Computed values

[DFT (PBEsol)] alpha′-Ag3In (Pm-3m), +0.5% uniaxial strain along [111]: calculated bandgap energy = 0.00 eV
[DFT (LDA)] ordered Ge0.2Si0.8C (I-4m2) (remark: doubtful: it includes the strain energy of another functional's geometry): heat of formation = -0.16 eV/atom
[DFT (r2SCAN)] NaGeAs (R3m): heat of formation = -0.37 eV/atom
[DFT (r2SCAN)] CoNiHg2 (P4/mmm): V/N = 15.7 Å³/atom
[AM05] Sn4BN3 (Pm-3m): lowest optical phonon frequency at Γ (imaginary shown as negative) = 66.27 1/cm
[DFT (PBEsol)] ScCuOS (P4/nmm): calculated minimum direct energy gap = 1.525 eV
[optB86b-vdW] ordered Ba0.5Ca0.5AgAs0.75P0.25 (Cm) (remark: doubtful: it includes the strain energy of another functional's geometry): heat of formation = -0.81 eV/atom
[DFT (PBEsol)] ZnInAlSeS3 (P1): Hill shear modulus = 22.92 GPa, polycrystalline Young's modulus (Hill) = 57.91 GPa, highest Γ-point phonon frequency of the simulation cell = 436.0 1/cm, mixing energy relative to ZnInAlS4 and ZnInAlSe4 in the I-4 structure = 2.547 meV per atom, polycrystalline Poisson's ratio ν (Hill average) = 0.264, longitudinal sound velocity v_l (polycrystalline) = 4.243 km s⁻¹
[rVV10] SnCl3Br (Pmn2_1) (remark: without LO-TO splitting): highest-frequency Γ mode without LO–TO splitting = 357 1/cm
[DFT (r2SCAN)] In4Al2PSb5 (P3m1), +3% biaxial strain in the (0001) plane: lowest optical phonon frequency at Γ (imaginary shown as negative) = 25.85 1/cm
[DFT (PBEsol)] Ag3SeF (R3) (remark: without LO-TO splitting): highest-frequency Γ mode without LO–TO splitting = 275 1/cm
[MACE-MPA-0 (machine-learned potential)] Sc8In (I4/mmm): heat of formation = -0.09 eV/atom
[LDA+U] Ni2SiO4 (Fd-3m), +3% biaxial strain in the (111) plane: calculated bandgap energy = 2.64 eV
[DFT (PBEsol)] potassium cyanide (KCN) (Pnma): heat of formation = -0.16 eV/atom [observed: KCN (Fm-3m): formation enthalpy = -27.12 kcal/mol, or -0.392 eV/atom (298 K)]
[hybrid DFT (HSE06)] lithium indium telluride (LiInTe2) (P-3m1), -0.75% uniaxial strain along [11-20]: lowest optical phonon frequency at Γ (imaginary shown as negative) = 82.84 1/cm
[PET-OMAD-S (machine-learned potential)] Ta3MoSiP3 (Amm2): Hill shear modulus = 112.4 GPa, polycrystalline Young's modulus (Hill) = 283.2 GPa, polycrystalline Poisson's ratio ν (Hill average) = 0.260, longitudinal sound velocity v_l (polycrystalline) = 5.796 km s⁻¹, S-wave velocity of the polycrystalline material = 3.300 km s⁻¹, Debye temperature from elastic constants = 440.1 K
[hybrid DFT (HSE06)] NiSnO2 (P63/mmc) (remark: not the ground state): S-wave velocity of the polycrystalline material = 3.235 km s⁻¹, Debye temperature from elastic constants = 460.3 K
[hybrid DFT (HSE06)] ordered Zn0.4Cd0.6S0.4Te0.6 (Imm2): heat of formation = -0.67 eV/atom
[DFT (LDA)] CuAuAg4 (C2/m): heat of formation = 0.04 eV/atom
[HSE03] V6Mo3Ti2Cr (Immm): V/N = 14.1 Å³/atom
[DFT (PBEsol)] titanium monosilicide (TiSi) (P4/mmm), on the lattice of TiAl: lowest optical phonon frequency at Γ (imaginary shown as negative) = 159.8 1/cm
[hybrid DFT (HSE06)] InAl2NP2 (I-4m2), -4.5% uniaxial strain along [001]: calculated bandgap energy = 1.47 eV
[DFT (r2SCAN)] ordered SrMnSn0.5Ge0.5 (Imma) (remark: not the ground state; doubtful): bulk modulus = 43 GPa
[DFT (PBEsol)] CsKPb2O3 (C2): lowest optical phonon frequency at Γ (imaginary shown as negative) = 51.83 1/cm, average electronic part of the relative permittivity = 4.902, n_∞ (orientational average) = 2.214